- α-CuInSe₂, copper-site zinc, substituted fraction x = 1/10: PET-OMAD-S+D3(BJ) (machine-learned potential) energy of substitution -0.46 eV
- Sr2Ti3O8 (C2/m), Ta substituting for Ti (site 2 of 2), 1 in 6: HSE (remark: doubtful: it includes the strain energy of another functional's geometry) energy of substitution 1.18 eV
- GaBiO₄ (Cmmm), oxygen-site nitrogen (next to 1 Bi and 2 Ga), substituted fraction x = 1/16: MS-B86bl (remark: doubtful: it includes the strain energy of another functional's geometry) energy of substitution 4.05 eV
- Cs₂SbOF₅ (I4mm), cesium-site rubidium, substituted fraction x = 1/8: r²SCAN energy of substitution 0.15 eV
- Ti2Ni-type Hf₂Rh, hafnium-site tantalum (6-fold site), substituted fraction x = 1/16: vdW-DF3-opt2 (remark: doubtful: it includes the strain energy of another functional's geometry) energy of substitution 0.63 eV
- Sc₄GeCBi (P2₁/m), bismuth-site gold, substituted fraction x = 1/4: r2SCAN+SOC (remark: doubtful: it includes the strain energy of another functional's geometry) energy of substitution -0.33 eV
- Ge-I, substitutional sulfur dopant, substituted fraction x = 1/54: GGA-PBEsol (remark: doubtful) energy of substitution 0.96 eV
- CoGeO3 (C2/c), Al substituting for Ge, 1 in 8: GGA-PBEsol (remark: doubtful: the cell isn't fully relaxed) energy of substitution -3.41 eV
- ReO₂F₃ (P2₁/c), oxygen-site nitrogen (site 2 of 2), substituted fraction x = 1/16: r2SCAN+rVV10 energy of substitution 4.53 eV
- La2Pt5Zn5 (Pmmm), Fe substituting for Pt (next to 6 Zn), 1 in 10: PET-OMat-S (machine-learned potential) energy of substitution 1.96 eV
- Y6SbP2Se3 (P-1), C substituting for P, 1 in 6: PET-OMAD-S (machine-learned potential) energy of substitution 2.67 eV
- VNi2Si3 (R3m), Ge substituting for Si (site 2 of 3), 1 in 12: r²SCAN energy of substitution 0.49 eV
- ordered Ta₀.₅Nb₀.₅MoS₄ (Pmm2), niobium-site bismuth, substituted fraction x = 1/4: DFT-LDA (remark: doubtful: it includes the strain energy of another functional's geometry) energy of substitution 4.79 eV
- LiCd₂AlSe₄ (I4̄), aluminum-site zinc, substituted fraction x = 1/5: r²SCAN energy of substitution 2.25 eV
- SrAgSi (I4̄m2), silver-site gold, substituted fraction x = 1/10: TM (remark: doubtful: it includes the strain energy of another functional's geometry) energy of substitution -0.80 eV
- Mg₂CrCo₃S₈ (R3̄m), cobalt-site tin, substituted fraction x = 1/6: MACE-MPA-0 (machine-learned potential) (remark: not the ground state) energy of substitution -0.09 eV